Simulation summary

According to r²SCAN+U and HSE06, MgO$_8$V$_4$ (space group Pm) (remark: signs depend on the cell's orientation) has a piezoelectric coefficient e11 of 0.06 C m⁻², a piezoelectric coefficient e12 of -0.50 C m⁻², a piezoelectric coefficient e13 of 0.15 C m⁻², a piezoelectric coefficient e15 of -0.02 C m⁻², a piezoelectric coefficient e24 of -0.13 C m⁻² and a piezoelectric coefficient e26 of -0.98 C m⁻².

At the r2SCAN level, TbAsSe (space group Pnma) shows a Tb root mean square displacement (1D RMSD) at 298 K of 0.076 Å, an As root mean square displacement (1D RMSD) at 298 K of 0.084 Å and a Se root mean square displacement (1D RMSD) at 298 K of 0.076 Å.

At the r2SCAN level, MgO$_5$Zr$_2$ (space group Cmcm) (T/K = 300) shows a phonon frequency below which 50% of the heat is carried of 59 cm-1 and a phonon frequency below which 90% of the heat is carried of 185 cm-1.

According to r²SCAN+rVV10, Bi$_2$Mg$_2$Sr (space group P$\bar{3}$m1) has a slope of ω(P) for the highest-energy phonon of 5.7 cm-1/GPa, a −d ln ω$_{max}$/d ln V of 0.93, a lowest mode gamma of vibrations at 50 cm-1 or higher of 0.93 and a bulk modulus B of 38 GPa.